Calculated properties

When a gallium dopant on a beryllium site in wurtzite BeO (q = -1, defect density 1×10²⁰ cm⁻³, without phonon-carrier scattering, orientational average) is calculated with r²SCAN + T-matrix and Boltzmann transport (remark: this method missed its lab check on dopants that give free carriers; the defect's scattering is probably a little low), the lattice thermal conductivity at 300 K (free paths limited by boundaries to 20 nm) is 36.8 W/(m K), the lattice thermal conductivity at 300 K (free paths limited by boundaries to 100 nm) is 66.3 W/(m K) and the lattice thermal conductivity at 300 K (free paths limited by boundaries to 1000 nm) is 89.9 W/(m K).
We ran PBEsol (partly with r²SCAN force constants) + T-matrix and Boltzmann transport on an arsenic dopant on an oxygen site in alpha-Al2O3 (neutral charge state, 1 unpaired electron, defect concentration 1 × 10²⁰ cm⁻³) (remark: the same calculation in r2SCAN missed its lab check; leaves out scattering by the defect's spin or reorientation) and found that its lattice thermal conductivity at 300 K (perpendicular to c) is 24.4 W/(m K) and its lattice thermal conductivity at 300 K (along c) is 24.0 W/(m K).
When interstitial F in 4H-SiC (space group P63mc) (4H polytype, charge +1, no free-carrier scattering, 1e20 defects/cm³) is calculated with PBEsol (partly with r²SCAN force constants) + T-matrix and Boltzmann transport (remark: the same calculation in r2SCAN missed its lab check on dopants that give free carriers; the defect's scattering is probably a little low; rough, as an atom is too loosely held to be harmonic), the lattice thermal conductivity at 300 K (perpendicular to c) is 239 W/(m K) and the lattice thermal conductivity at 300 K (along c) is 221 W/(m K).
We ran r²SCAN + T-matrix and Boltzmann transport on a manganese dopant on an indium site in As1 In1 (charge state -1, 5 unpaired electrons, free-carrier scattering neglected, defect concentration 1 × 10²⁰ cm⁻³) (remark: this method missed its lab check on dopants that give free carriers; the defect's scattering is probably a little low; leaves out scattering by the defect's spin or reorientation; the change in the bonds probably reaches beyond the atoms calculated; the host's gap nearly or wholly closes in this functional) and found that its lattice thermal conductivity at 300 K (free paths limited by boundaries to 20 nm) is 2.98 W/(m K), its lattice thermal conductivity at 300 K (free paths limited by boundaries to 100 nm) is 6.21 W/(m K) and its lattice thermal conductivity at 300 K (free paths limited by boundaries to 1000 nm) is 12.1 W/(m K).